Calculated properties

Task: estimate the r2SCAN with semicore states result for an O atom (bonded to 1 Ga and 2 Zn at 1.85 to 2.01 Å) in low-density non-crystalline InGaZnO$_{4}$ (mass density 4.75 g/cm³) (quenched sample no. 8, free of defects) (remark: such values missed their lab check; a learned potential made the glass).
Answer: quadrupole coupling C_Q of ¹⁷O 5.05 MHz

Task: estimate the r2SCAN+rVV10 result for the reaction Zr* + 4 F* + 2 pyridine(g) → Zr vacancy + ZrF4(py)2(g) (py = pyridine) at a top Zr atom (originally bonded to 6 F) on β-ZrF$_{4}$ (100) surface (1.54 nm² surface cell) (remark: not checked against measurements).
Answer: overall reaction energy per atom removed 1.30 eV

Q: What does PBEsol ΔSCF on r2SCAN+rVV10 geometries give for a C atom (in a molecule with no bond to the surface; bonded to 3 H and C; one of 4 alike) of intact adsorbed SiH2(NEt2)2 on a-SiO$_{2}$ functionalized with OH at 4.1 groups/nm² (0.69 nm⁻² coverage) (remark: its lab check passed, but had no case like this; one small patch, and a learned potential made the glass; the surface is metastable, as it has a lower form)?
A: The core-level C 1s binding energy (from the vacuum level of the adsorbate-free surface, calibrated to one measured line) is 290.09 eV.

Q: What does ωB97M-V//r2SCAN+rVV10 give for adsorbed NH$_{3}$ on bare amorphous Al$_{2}$O$_{3}$ (0.90 intact molecules per nm²) (remark: not checked against measurements; one small patch, and a learned potential made the glass)?
A: The adsorption energy (negative if bound) is -1.55 eV.

Q: What does scalar-relativistic r2SCAN give for a two-atom system of uncharged Ni and Mo in free space (state: lowest found, energy reference: free atoms) (remark: not checked against measurements)?
A: The interaction energy (0.6 Å apart) is 1011.8 eV, the interaction energy (0.7 Å apart) is 542.7 eV, the interaction energy (0.8 Å apart) is 304.8 eV, the interaction energy (0.9 Å apart) is 178.7 eV, the interaction energy (1 Å apart) is 107.3 eV and the interaction energy (1.1 Å apart) is 64.80 eV.

Task: estimate the r2SCAN on HSE06 geometries result for As on Zn's site in wurtzite ZnO (space group P63mc) (charge +2, spin 1/2, about C3v symmetry, nucleus: O with 1 As at 1.86 Å and 3 Zn at 2.09 to 2.14 Å, 1.86 Å from the atom with the most spin, mean of 3 alike) (remark: this charge is never the stable one; in a test radical the isotropic part was over 25% off the all-electron value).
Answer: isotropic ¹⁷O hyperfine coupling a -159 MHz and axial ¹⁷O hyperfine coupling b (A∥ = a + 2b) -25.2 MHz

Q: What does r2SCAN on HSE06 geometries give for the complex formed by a carbon dopant on an oxygen site and an oxygen vacancy in baddeleyite-type hafnium oxide (charge +1, spin 1/2, on the O site with 4 Hf at a mean 2.20 Å and the O site with 3 Hf at a mean 2.08 Å, about C1 symmetry, nucleus: Hf with 6 O at 2.05 to 2.23 Å and 1 C at 2.34 Å, 2.34 Å from the atom with the most spin) (remark: this charge is never the stable one)?
A: The net spin on the atom (in its Voronoi cell) is 0.047 electrons.

Task: estimate the LC-ωPBE-D3(BJ)/SMD//B3LYP-D4 with no outer waters result for Fe(CN)$_{3}$(H$_{2}$O)$_{3}$(aq) + CN⁻ = Fe(CN)$_{4}$(H$_{2}$O)$_{2}$⁻ + H$_{2}$O (ligand, in any protonation state: cyanide) (remark: the same calculation in ωB97M-V/SMD missed its lab check; the method's mean absolute error on like measurements is 8.8 log units).
Answer: log10 of the binding constant at 25 °C 16.6

Q: What does r2SCAN give for Si$_\text{i}$ diffusion in tetragonal germanium dioxide (path: the lowest for long-range travel along one line, charge +4) (remark: not checked against measurements)?
A: The migration barrier at a hydrostatic volume change of -1.5% is 0.802 eV, the migration barrier at a hydrostatic volume change of +1.5% is 0.829 eV, the migration barrier at -2% biaxial strain in the (001) plane is 0.717 eV, the migration barrier at +2% biaxial strain in the (001) plane is 0.835 eV, the migration barrier at -1% strain under uniaxial stress along [100] in the most favourable orientation is 0.921 eV and the migration barrier at +1% strain under uniaxial stress along [100] in the most favourable orientation is 0.934 eV.

Task: estimate the r2SCAN+rVV10 result for Sm-substituted m-phase HfO$_{2}$ (P21/c) with a Sm cation fraction of 18.8% and a compensating O-vacancy fraction of 4.69% (stress-free, Hf$_{26}$Sm$_{6}$O$_{61}$ SQS supercell, one configuration) (remark: not checked against measurements).
Answer: mean optical permittivity 4.45

Task: estimate the r2SCAN + Boltzmann transport result for CsCl-type RhAl(110) with 4.0 O atoms per nm², deposited at random and annealed (mean of 2 samples, 100 Å² surface cell) (remark: this method missed its lab check on pure metals; a wider cell would probably scatter more).
Answer: diffuseness 1 - p of electron scattering (share of drift momentum lost, 0 if specular) 0.509, added resistivity times thickness per surface of a thick film (averaged over current directions) 14.42 μΩ cm nm, added resistivity times thickness per surface of a thick film (current along [001]) 19.35 μΩ cm nm and added resistivity times thickness per surface of a thick film (current along [1-10]) 9.47 μΩ cm nm

Q: What does r2SCAN+rVV10 give for the reaction [C2H3O2]* + Hf(NEtMe)4 → NEtMe* + [C2H3O2]Hf(NEtMe)3 (Hf(NEtMe)4 = tetrakis(ethylmethylamido)hafnium) at a full inhibitor layer of acetic acid (bound by AcOH + NH2* → C2H3O2* + NH3; 4.3 per nm²) on amorphous Si$_{3}$N$_{4}$ film surface with NH$_{2}$ and NH site densities of 4.3 and 4.3 nm⁻², respectively (1.16 nm² supercell) (remark: not checked against measurements; from a constrained structure, not a true saddle; its edge-sharing tetrahedra may be unusually reactive; one patch of a glass that a learned potential made; the slab has a lower form)?
A: The transition-state energy (relative to the separated reactants) is 1.60 eV.

Q: What does optB88-vdW//rev-vdW-DF2 give for CH$_{3}$NH(a) → CH$_{2}$NH(a) + H(a) on Al$_{3}$Sc(111)-Al/Sc (remark: not checked against measurements)?
A: The reaction energy (each species adsorbed separately) is -0.12 eV.

Task: estimate the r2SCAN+rVV10 result for the reaction GeH3CH3(g) → GeH2CH3* + H* (dissociative adsorption) at neighbouring atoms of two dimers in one row (bare Si and bare Si) on clean (001) surface of silicon with 2×1 periodicity (2.36 nm² surface cell) (remark: this method missed its lab check on barriers; other bonds change too; the product isn't quite the equation's).
Answer: reverse barrier 1.82 eV

Task: estimate the scalar-relativistic r2SCAN result for a two-atom system of uncharged Mg and Nb in free space (collision: head-on, energy: CM frame, electronic state: lowest found) (remark: not checked against measurements).
Answer: distance of closest approach (at 1000 eV) 0.4996 Å and distance of closest approach (at 3000 eV) 0.3275 Å

Q: What does RPBE//rev-vdW-DF2 give for N-precovered Mo(321) (10.8 N per nm²) with adsorbed Mo(CO)2 (supercell area of 1.11 nm²) (remark: the same calculation in rev-vdW-DF2 missed its lab check on clean surfaces; the surface itself rearranges; the layer rearranges into a higher form than its reference, and a lower one may exist; the layer has a lower arrangement that the search missed; the search may have missed a lower arrangement of the layer)?
A: The formation energy (against Mo(s), CH4(g), H2O(g) and H2(g)) is 3.07 eV and the change in adsorption energy from the clean surface (positive if weaker) is 0.73 eV.

Task: estimate the RPBE ΔSCF on r2SCAN+rVV10 geometries result for a C atom (bonded to O and Mo; one of 4 alike) of intact adsorbed Mo(CO)6 on Ir(111), with a quarter layer of O in fcc hollows (2×2) (coverage 0.98 per nm²) (remark: not checked against measurements; partly dissociated, with a bond stretched by over 18%; at best metastable, as a reacted form is lower; a bond of the surface opens).
Answer: core-level C 1s binding-energy shift (relative to C bonded to O and Mo in gaseous hexacarbonylmolybdenum, after adding the adsorbate-free surface's work function) -1.67 eV

Q: What does transition-state theory on optB88-vdW//r2SCAN+rVV10 give for the reaction [C6H5N]H* + HfCl4 → [C6H5N]HfCl3* + HCl at a full inhibitor layer of aniline (bound by aniline + OH* → C6H6N* + H2O; 2.3 per nm²), less one molecule per cell, on hydroxylated monoclinic ZrO$_{2}$(-111) with 4.5 bridging OH nm⁻² (1.33 nm² supercell, gas pressure 10 Pa) (remark: not checked against measurements; a higher saddle may lie on the way; from a constrained structure, not a true saddle; with estimated vibrations)?
A: The log10 of the net rate per site in s⁻¹, ignoring competing reactions (150 °C) is -5.0, the log10 of the net rate per site in s⁻¹, ignoring competing reactions (250 °C) is -1.5 and the log10 of the net rate per site in s⁻¹, ignoring competing reactions (350 °C) is 0.8.

Task: estimate the a mean-field microkinetic model on RPBE//rev-vdW-DF2 (worse than guessing on published processes) result for the three-step Ru(butadiene)(ethylbenzene)/O$_{3}$/H$_{2}$ thermal ALD process for Ru on Ru(10-15) (doses: 10 Pa for 2 s then 100 Pa for 10 s then 100 Pa for 10 s, with 5 s purges, PhEt: ethylbenzene) (remark: this model missed its lab check; every site acts as a step edge in the model; the precursor already loosens a ligand as it lands; the model has no sink for the precursor's carbon, so any that stays limits growth; the window has gaps; near this end, growth that counts as self-limited may still rise with the dose).
Answer: lowest temperature of the ALD window (scanned from 50 to 400 °C) 175 °C

Task: estimate the ωB97M-V//ωB97X-D3(BJ) result for the EI fragmentation GeCl$_{2}$(OH)$_{2}$ + e⁻ → [OH]⁺ + GeCl$_{2}$(OH) + 2e⁻ (gas phase) (remark: not checked against measurements).
Answer: thermochemical threshold energy at 0 K 17.18 eV

Task: estimate the LC-ωPBE-D3(BJ)/SMD//B3LYP-D4 result for the reaction of Si(NHSiH$_{3}$)$_{3}$-NH$_{2}$ (SiN cluster model) with liquid water to break the Si-N bond (associative route in pure H₂O, 3 explicit waters in addition to the reactants) (remark: this method missed its lab check; in ωB97M-V/SMD it lies below a neighboring minimum, so is no barrier from that side).
Answer: Gibbs energy of the second transition state relative to the separated reactants (Si-N breaks, 25 °C) 7.4 kJ/mol

Q: What does r2SCAN+rVV10 give for ClF(ads) on clean Cu(111) (coverage 1.14 per nm², reacted: split into F (on Cu) and Cl (on Cu), 1 Cl-F bond opened) (remark: this method missed its lab check)?
A: The reactive adsorption energy from the gas (negative if exothermic) is -4.93 eV.

Task: estimate the r2SCAN result for niobium (space group Im-3m) ((001)[100] shear loading, all other σ$_{ij}$ = 0).
Answer: shear modulus (at small strain) 10.7 GPa

Q: What does LDA give for polar orthorhombic (Pca21) Hf$_{0.5}$Zr$_{0.5}$O$_{2}$ with Lu on 12.5% of the cation sites and compensating vacancies on 3.12% of the O sites (cell and ions relaxed to zero stress, single Hf$_{14}$Zr$_{14}$Lu$_{4}$O$_{62}$ SQS cell, single-domain state, 1 along the long axis, 3 along P measured from the fluorite phase) (remark: not checked against measurements; functionals disagree widely)?
A: The piezoelectric constant e33 is -0.71 C/m².